Simulation summary

formula & space group & theory & bulk resistivity at room temperature [uOhm cm] \\
\hline
Hf2V2W3 & R-3m & DFT (PBEsol) & 35 \\